Computed values

amorphous Ga2O3, Ga atom (bonded to 5 O; 3.83 Å from the defect) at an O vacancy (charge +2; the missing O was bonded to 3 Ga; nearest metals Ga at 1.7 Å, Ga at 2.0 Å, Ga at 2.8 Å, Ga at 3.3 Å and Ga at 3.3 Å)
functional: LAK on r²SCAN geometries
remark: such values missed their lab check; a learned potential made the glass; includes a lasting rearrangement of the glass; the sign means little, as η is near 1
⁷¹Ga C_Q: -16.8 MHz

Ti substituting for W in an isolated 2H-WS<sub>2</sub> monolayer biaxially compressed by 2%
functional: r²SCAN+rVV10
remark: not checked against measurements
defect formation energy in the neutral charge state, with chemical potentials set by hcp Ti and bcc W: -0.22 eV